Calculated properties

rev-vdW-DF2 predicts that CH2CCH on the Hf/N-terminated (100) surface of HfN has a shortest adsorbate-to-substrate C–Hf bond distance of 2.37 Å, a length of the longest C-H bond within the adsorbed species of 1.10 Å and a longest C–C bond in the adsorbed species of 1.36 Å.